DFT results

* CH3Br on tetragonal MoSi2(112) with Si termination: detailed balance with unit sticking on r2SCAN+rVV10//rev-vdW-DF2 (remark: the same calculation in rev-vdW-DF2 missed its lab check on binding energies) desorption rate constant at 200 °C, log10(k/s⁻¹) 10.1, desorption rate constant at 300 °C, log10(k/s⁻¹) 10.8, desorption rate constant at 400 °C, log10(k/s⁻¹) 11.2
* adsorbed SiBr2 on Mo(110): detailed balance with unit sticking on optB88-vdW//rev-vdW-DF2 (remark: the same calculation in rev-vdW-DF2 missed its lab check on binding energies; some starts fell apart, so it may be short-lived) desorption rate constant at 200 °C, log10(k/s⁻¹) -16.7, desorption rate constant at 300 °C, log10(k/s⁻¹) -10.9, desorption rate constant at 400 °C, log10(k/s⁻¹) -6.9
* adsorbed CH2NCCH on Ru(10-11): detailed balance with unit sticking on RPBE//rev-vdW-DF2 (remark: the same calculation in rev-vdW-DF2 missed its lab check on binding energies) desorption rate constant at 200 °C, log10(k/s⁻¹) -14.7, desorption rate constant at 300 °C, log10(k/s⁻¹) -8.8, desorption rate constant at 400 °C, log10(k/s⁻¹) -4.7